PBE predicts that the neutral Au vacancy in AuCu3Sn4 [P2/m, monoclinic] (32-atom supercell, referenced to the pure elements) has an E_f of 0.85 eV.
r2SCAN gives a neutral N vacancy (site 5 of 5) in Ga4Al2N5P [P3m1] (36-atom cell, from the pure elements) (remark: doubtful: it includes the strain energy of another functional's geometry) an E_f of 5.76 eV.
RPBE gives the neutral Sn vacancy (site 3 of 3) in Hf2ZrSn3N8 [P1, triclinic] (28-atom supercell, referenced to the pure elements) (remark: doubtful: it includes the strain energy of another functional's geometry) an E_f of 6.41 eV.
LAK gives the neutral Y vacancy in B1 YSb (32-atom supercell, Y-rich conditions) (remark: doubtful: it includes the strain energy of another functional's geometry) an E_f of 4.37 eV.
PBEsol gives the neutral O vacancy (next to 1 Ta) in ScPb2TaO6 [Amm2, orthorhombic] (30-atom supercell, referenced to the pure elements) an E_f of 5.40 eV.
WC gives the neutral Lu vacancy in SrLuCuS3 [Cmcm, orthorhombic] (36-atom supercell, referenced to the pure elements) (remark: doubtful: it includes the strain energy of another functional's geometry) an E_f of 7.73 eV.
r2SCAN gives a neutral Ge vacancy (next to 3 Co and 6 Ti) in Ti3Co3Ge2Si [P3] (27-atom cell, from the pure elements) an E_f of 3.09 eV.
r2SCAN predicts that the neutral Mg vacancy in ordered MgS0.5Se0.5 [R-3m, rhombohedral] (28-atom supercell, referenced to the pure elements) (remark: doubtful: it includes the strain energy of another functional's geometry) has an E_f of 4.93 eV.
TPSS predicts that a neutral Nb-on-Ta antisite in ordered Ta0.5Nb0.5N [P-6m2, hexagonal] (48-atom supercell, referenced to the pure elements) (remark: doubtful: it includes the strain energy of another functional's geometry) has an E_f of -0.22 eV.
WC predicts that a neutral Si-on-Ni antisite in CoNiSi4 [R-3m, rhombohedral] (24-atom supercell, referenced to the pure elements) (remark: doubtful: it includes the strain energy of another functional's geometry) has an E_f of 3.21 eV.
PBE predicts that neutral interstitial Se in Mg4P2Se [P4/mmm, tetragonal] (28-atom supercell, referenced to the pure elements) has an E_f of -2.53 eV.
PBEsol predicts that the neutral P vacancy in In3P2As [P-3m1, trigonal] (24-atom supercell, referenced to the pure elements) (remark: doubtful) has an E_f of 0.31 eV.
PET-OMat-S+D3(BJ) (machine-learned potential) gives the neutral Li vacancy (11-fold site) in Li2Sr2CTe [Pmn2_1, orthorhombic] (24-atom supercell, referenced to the pure elements) an E_f of 1.20 eV.
r2SCAN+SOC gives a neutral W-on-Ta antisite in TaWC [P3m1, trigonal] (27-atom supercell, referenced to the pure elements) (remark: doubtful: it includes the strain energy of another functional's geometry) an E_f of 1.24 eV.
rev-vdW-DF2 predicts that the neutral Sb vacancy in Ge2SbGaTe5 [P3m1, trigonal] (36-atom supercell, referenced to the pure elements) has an E_f of 1.00 eV.
r2SCAN predicts that the neutral O vacancy (3-fold site) in monoclinic HfO2 (24-atom supercell, Hf-rich conditions) (remark: doubtful: it includes the strain energy of another functional's geometry) has an E_f of 1.21 eV.